{"formula": "RuAcCa₂O₆", "sg": "Pc", "xc": "r2SCAN", "Néel temperature T_N [K]": 23, "magnetic transition temperature (MFA) [K]": 41, "Θ_CW [K]": -103, "bandwidth of the spin-wave dispersion [meV]": 9.2, "speed of the fastest magnons [km s⁻¹]": 5.1, "lowest magnon velocity [km s⁻¹]": 3.2}
{"formula": "CrCaO₃", "sg": "Pnma", "xc": "r²SCAN+U", "Néel temperature T_N [K]": 80, "magnetic transition temperature (MFA) [K]": 132, "Θ_CW [K]": -45, "bandwidth of the spin-wave dispersion [meV]": 38, "speed of the fastest magnons [km s⁻¹]": 16, "lowest magnon velocity [km s⁻¹]": 5.9, "experimental value": "Néel temperature = 90 K (orthorhombic perovskite, approximate)"}